Computed values

CoRh4V4 (space group No. 139) | r2SCAN | local magnetic moment on V: 0.59 μ_B | local magnetic moment on Co: -1.38 μ_B | local magnetic moment on Rh: -0.04 μ_B
Pd3Pt2V (space group No. 65) | r2SCAN | cell volume per atom: 14.8 Å³/atom
Np2H2SeS (space group P-3m1) | r²SCAN shifted to the HSE06 gap | computed absorption threshold measured from the band-gap energy: 0.02 eV | direct absorption onset at α = 10 μm⁻¹: 1.91 eV | α_dir(589 nm): 16 per μm | ideal solar cell efficiency η (thickness L = 0.5 μm, direct absorption): 32.7 %
Ga2SnZn (space group No. 63) | r2SCAN | principal component of the electric field gradient at the zinc site: 1.24 ×10²¹ V/m² | η of the EFG at Zn: 0.47 | magnitude of the Zn quadrupole coupling constant: 3.66 MHz | highest zero-field quadrupole resonance frequency of the Zn nuclei: 1.06 MHz | principal component of the electric field gradient at the gallium site: -2.99 ×10²¹ V/m² | η of the EFG at Ga: 0.41
HfP2Sr (space group No. 160) | r2SCAN | solar absorptance of an opaque sample: 60 % | luminous transmittance of a 10 nm thick film: 44 % | width of the hyperbolic region: 0.05 eV | ⟨ε2^inter⟩ (800–2500 nm): 8.7
InTi2Zr (space group No. 123) | r2SCAN | real part ε1 of the complex permittivity for 633 nm light: 1.5 | imaginary part of the dielectric function at 633 nm: 22
C35H30BrFN4O4 (space group P1) | r²SCAN+rVV10 | electron effective mass me* along the b direction: 2.1 mₑ
BrCdO4Re (space group No. 12) | r2SCAN | convex hull distance ΔE_hull: 10 meV atom⁻¹ | energy of cohesion: 4.61 eV/atom | density: 4.88 g cm⁻³ | energy of formation including the spin-orbit interaction: -1.552 eV/atom
Ga2TeSeS (space group Cc) | r²SCAN+rVV10 | stiffness coefficient c46: -1.3 GPa
GaIn4La5 (space group No. 123) | r2SCAN | worst-axis resistivity scaling figure of merit ρ0 × λ: 44.8 ×10⁻¹⁶ Ω m²
KBaUS4 (space group I4mm) | r²SCAN+rVV10 | average atomic basin volume of potassium from Bader analysis: 22.7 Å^3 | average atomic basin volume of barium from Bader analysis: 29.6 Å^3 | average atomic basin volume of uranium from Bader analysis: 17.7 Å^3 | average atomic basin volume of sulfur from Bader analysis: 34.9 Å^3
Ca4O5Zn (space group No. 79) | r2SCAN | G-modulus: 69.4 GPa | Young's modulus E: 174 GPa | Poisson's ratio (μ): 0.25 | density: 3.90 g cm⁻³ | incompressibility K: 116 GPa | elastic anisotropy (universal index): 0.13